Compound	Space group	Functional	Net moment [μB per atom]
MgWN$_{2}$	R3m	r²SCAN	0.00
Cs$_{2}$K$_{2}$MgIn$_{2}$As$_{4}$	Pccm	r²SCAN+rVV10	0.00
NaSrCaInO4	P2/m	r²SCAN	0.00
Hf$_{3}$Ga$_{2}$B$_{4}$	P$\bar{6}$m2	r²SCAN	0.00